Calculated properties

Formula & Space group & Case & Functional & Remark & Result \\
\hline
Al$_2$AsSb & R3m & - & PET-OMAD-S (machine-learned potential) & without LO-TO splitting & highest phonon wavenumber at q = 0 (without LO–TO splitting) 350 cm^-1 \\
Cd$_2$S$_3$SeZn$_2$ & Cmm2 & - & MACE-MPA-0 (machine-learned potential) & - & softest optical mode frequency at q = 0 (negative if unstable) 50.01 cm^-1 \\
Sn3Si7 & I-4m2 & at 0.5 GPa & PBEsol & - & calculated electronic band gap 0.00 eV \\
Pd-Ni-Sn compound PdNi$_2$Sn & P4/mmm & - & PET-OMat-S (machine-learned potential) & - & formation enthalpy -0.26 eV/atom \\